{"compound": "calcium ruthenium oxide (Ca2RuO4)", "space_group": "Cmce, orthorhombic", "system": "P = 16 GPa", "method": "DFT (r2SCAN)", "net magnetization [μB per atom]": 0.29}
{"compound": "manganese oxide (Mn3O)", "space_group": "P6_322, hexagonal", "method": "rMS-RPBEl", "remark": "not the ground state; doubtful", "V/N [Å³/atom]": 13.6}
{"compound": "BInPSb", "space_group": "P222_1, orthorhombic", "method": "optPBE-vdW", "remark": "doubtful: it relaxed to a cell whose proportions differ from the given one's by over 8%", "V/N [Å³/atom]": 22.9}
{"compound": "beryllium mercury zinc sulfide (Be3HgZn3S7)", "space_group": "R3m, rhombohedral", "method": "hybrid DFT (HSE06)", "calculated minimum direct energy gap [eV]": 2.468}